DFT results

| compound | symmetry | functional | result |
|---|---|---|---|
| Ni2AuCuSn4 | P-3m1 | r2SCAN meta-GGA | E_f -0.16 eV per atom |
| ScGa2YN4 | Pmm2 | HSE06+BSE | optical reflectivity at a wavelength of 589 nm 20.72 %; 589 nm refractive index 2.671 |